First-principles data

Calculations on a zinc substitutional neighboring a germanium substitutional in Si (elemental silicon) (charge 0, spin 1, about Cs symmetry, nucleus: Si with 1 Zn at 2.33 Å and 3 Si at 2.34 Å, 3.98 Å from the atom with the most spin) with PBEsol on HSE06 geometries (remark: the ground state is unsure; rough, as it's sensitive to the k-mesh; the isotropic part lacks core polarization) yield an isotropic ²⁹Si hyperfine coupling a of 5.32 MHz and an axial ²⁹Si hyperfine coupling b (A∥ = a + 2b) of 0.68 MHz.
Calculations on an antimony-for-nitrogen substitution in β-trisilicon tetranitride (space group P6₃/m) (charge +1, spin 1/2, on the N site with 3 Si at a mean 1.74 Å, about Cs symmetry, nucleus: Si with 3 N at 1.72 to 1.77 Å and 1 Sb at 2.41 Å, 2.41 Å from the atom with the most spin, mean of 2 alike) with PBEsol on HSE06 geometries (remark: this charge is never the stable one; the isotropic part lacks core polarization) yield an isotropic ²⁹Si hyperfine coupling a of 4.02 MHz and an axial ²⁹Si hyperfine coupling b (A∥ = a + 2b) of -1.74 MHz.
Calculations on a boron-for-silicon substitution neighboring a boron-for-carbon substitution in 4H-carborundum (space group P6₃mc) (4H polytype, charge -1, spin 1/2, on the hexagonal site of Si and the quasi-cubic site of C, about Cs symmetry, nucleus: Si with 3 C at 1.89 to 1.91 Å and 1 B at 1.94 Å, 1.94 Å from the atom with the most spin) with r²SCAN on HSE06 geometries (remark: the isotropic part lacks core polarization) yield an isotropic ²⁹Si hyperfine coupling a of 13.6 MHz and an axial ²⁹Si hyperfine coupling b (A∥ = a + 2b) of -0.82 MHz.
With PBEsol on HSE06 geometries, we obtain for a magnesium-for-silicon substitution neighboring a boron-for-silicon substitution in α-quartz silicon(IV) oxide (space group P3₂21) (charge 0, spin 1/2, about C1 symmetry, nucleus: Si with 4 O at 1.60 to 1.61 Å, 3.59 Å from the atom with the most spin) (remark: the isotropic part lacks core polarization) an isotropic ²⁹Si hyperfine coupling a of 0.45 MHz and an axial ²⁹Si hyperfine coupling b (A∥ = a + 2b) of -0.28 MHz.